Task: estimate the MACE-MPA-0 (machine-learned potential) result for the (11-20) facet of ordered Ga0.5In0.5P0.5Sb0.5 (R3m) (6.4 Å film).
Answer: specific surface energy 0.5 J m-2

Task: estimate the PBE result for the (001) facet of RuPtGeSi (P2_1) (9.9 Å film).
Answer: specific surface energy 1.5 J m-2

Task: estimate the RPBE result for the (100) facet of ordered CdSe0.5S0.5 (Pmn2_1) (4.3 Å film) (remark: doubtful: it includes the strain energy of another functional's geometry).
Answer: specific surface energy 0.2 J m-2

Q: What does PET-OMAD-S+D3(BJ) (machine-learned potential) give for the (11-20) surface of SrIn2P2 (P63/mmc) (6.1 Å film)?
A: The specific surface energy is 1.1 J m-2.

Task: estimate the PBEsol result for the (10-10) facet of In6P3SbAs2 (P31m) (12.8 Å film).
Answer: specific surface energy 0.5 J m-2

Task: estimate the MACE-MPA-0 (machine-learned potential) result for the (001) facet of ZnSnO3 (C2/m) (12.0 Å film).
Answer: specific surface energy 0.6 J m-2

Q: What does MACE-MPA-0 (machine-learned potential) give for the (11-20) facet of LiGaGe (P6_3mc) (6.3 Å film)?
A: The specific surface energy is 0.6 J m-2.

Q: What does PBE give for the (110) surface of HfPtSi (Pnma) (8.3 Å film) (remark: doubtful: it includes the strain energy of another functional's geometry)?
A: The specific surface energy is 2.2 J m-2.

Task: estimate the LDA result for the (10-10) surface of Cs2ZrF6 (P-3m1) (10.7 Å film).
Answer: specific surface energy 0.2 J m-2

Task: estimate the PET-MAD-S 1.6+D3(BJ) (machine-learned potential) result for the (010) facet of GaBAl2As2Sb2 (Cm) (8.0 Å film).
Answer: specific surface energy 0.8 J m-2

Q: What does PET-OMat-S (machine-learned potential) give for the (010) facet of VWCo2Si2 (Pmc2_1) (6.8 Å film)?
A: The specific surface energy is 2.8 J m-2.

Q: What does PBEsol give for the (110) facet of double perovskite LiBa2ReO6 (8.6 Å film)?
A: The specific surface energy is 0.7 J m-2.

Q: What does PBEsol give for the (110) surface of NiCu2 (Fm-3m) (11.4 Å film)?
A: The specific surface energy is 1.5 J m-2.

Q: What does PBEsol give for the (001) facet of rutile-type RhO2 (7.8 Å film) (remark: doubtful: it includes the strain energy of another functional's geometry)?
A: The specific surface energy is 2.3 J m-2.

Task: estimate the WC result for the (110) surface of L10 NiCu (P4/mmm) (10.5 Å film).
Answer: specific surface energy 2.5 J m-2

Task: estimate the PBEsol result for the (10-10) facet of wurtzite ZnTe (11.1 Å film).
Answer: specific surface energy 0.3 J m-2
Experiment gives ZnTe (F-43m) a surface energy of 0.56 J/m² ((110) face, fracture energy, fracture experiments).

Q: What does LDA give for the (11-20) facet of Li2IrReO6 (R-3) (5.1 Å film) (remark: doubtful: it includes the strain energy of another functional's geometry)?
A: The specific surface energy is 1.4 J m-2.

Q: What does PET-MAD-S 1.6 (machine-learned potential) give for the (11-20) surface of LiCl (P63mc) (7.9 Å film)?
A: The specific surface energy is 0.2 J m-2.

Task: estimate the PBEsol result for the (100) facet of ordered Hf0.8Zr0.2C (C2/m) (14.1 Å film).
Answer: specific surface energy 4.2 J m-2

Q: What does rigid-ion Morse (force field) give for the (001) surface of MgZr2O5 (Cmcm) (15.6 Å film)?
A: The specific surface energy is 2.5 J m-2.

Q: What does PBE give for the (11-20) facet of InBP2 (P3m1) (7.3 Å film)?
A: The specific surface energy is 0.0 J m-2.

Q: What does PBEsol give for the (111) facet of β-Co (4.0 Å film) (remark: doubtful)?
A: The specific surface energy is 3.0 J m-2.
As measured, Co (Fm-3m) has a mean surface energy of 1.95 J/m² (solid at melting point).

Task: estimate the PBE result for the (100) surface of Ga5PAs2Sb2 (Imm2) (8.3 Å film).
Answer: specific surface energy 0.5 J m-2

Task: estimate the PBEsol result for the (110) facet of LaSO (Cmce) (5.4 Å film).
Answer: specific surface energy 1.0 J m-2